Simulation summary

In experiments on BaCrO4 (Pnma), the band gap is 2.6 eV. DD-r2SCANH with spin-orbit coupling predicts that BaCrO4 (space group Pnma) (on the r2SCAN structure) has a calculated band gap of 5.75 eV.

PBE+D3 gives TaCl4 (space group C2/m) a calculated lowest direct bandgap of 1.16 eV.